Computed values

When KMn2As2O8 (R-3) is calculated with PBE+U, the cell length a is 5.123 Å and the length of lattice vector c is 27.02 Å. When Au3Zn3Ga2 (Amm2) is calculated with rev-vdW-DF2 (remark: doubtful: it includes the strain energy of another functional's geometry), the heat of formation is -0.11 eV/atom. When h-boron nitride (at a pressure of 1.5 GPa) is calculated with rev-vdW-DF2, the electron band mass is 0.47 m₀. We ran PBE on SnSi3Ge4 (Pmm2) ((001) biaxial strain, ε∥ = +2%, ε⊥ = 0) and found that its energy difference ΔE with respect to the unstrained lattice is 8.544 meV/atom and its mean in-plane normal stress in the tension-positive convention is 2.816 GPa. We ran PBE on nickel (Ni) and found that its N(E) within ~0.2 eV of EF is 1.658 states/eV per atom, its average vF is 2.870 10⁵ m/s, its spin polarization near the Fermi level is -79.17 %, its modulus of rigidity (Hill average) is 97.98 GPa, its Hill Young's modulus EH is 252.9 GPa and its C11 is 284.1 GPa. Experiment gives it a shear modulus of 79 GPa (soft-annealed), a Young's modulus of 199.5 GPa (293 K, unmagnetised, soft) and a C11 of 246.5 GPa (fcc). We ran PBEsol on Ga3V3N8 (Pm) and found that its cell length a is 7.708 Å, its b lattice parameter is 3.185 Å, its length of lattice vector c is 7.961 Å, its mass per unit volume is 4.516 g/cm3, its mean NN distance is 1.821 Å and its ∠(a, c) of the conventional cell is 116.9 deg. We ran GFN1-xTB (tight binding) on NbRu3O8 (Cmmm) (at a pressure of 6 GPa) and found that its mean atomic volume is 10.3 Å³/atom. When Al2PAs (R3m) is calculated with LDA (remark: without LO-TO splitting), the top zone-centre optical mode is 423 cm^-1. We ran HSE06 on Cu2InAlO4 (P-3m1) and found that its computed band gap is 1.93 eV. We ran r²SCAN on LiAlHf2O6 (Pmm2) (in the unit cell of LiAlTi2O6) and found that its electron band mass is 0.53 m₀. We ran PBE on LaScAl2O6 (P4/mmm) (in the unit cell of LaYAl2O6) and found that its computed band gap is 1.86 eV. We ran r²SCAN on In3PAsSb (Cm) (-1.5% [100] uniaxial strain) and found that its energy difference ΔE with respect to the unstrained lattice is 1.867 meV/atom and its σ_uniaxial (tensile > 0) is -1.331 GPa.